Calculated properties

a mean-field microkinetic model on rev-vdW-DF2 (worse than guessing on published processes) predicts that thermal atomic layer deposition of ruthenium on Ru(10-15) from ruthenium acetylacetonate (Ru(acac)3) and H2O (doses: 10 Pa for 2 s then 100 Pa for 10 s, with 5 s purges, acac: acetylacetonate) (remark: this model missed its lab check; every site acts as a step edge in the model; the precursor already loosens a ligand as it lands; the model has no sink for the precursor's carbon, so any that stays limits growth; no growth of Ru; that may be false, as this functional puts deposition too far uphill; not yet steady) has a net growth per cycle (GPC) of Ru at 100 °C of 0.031 atoms/nm².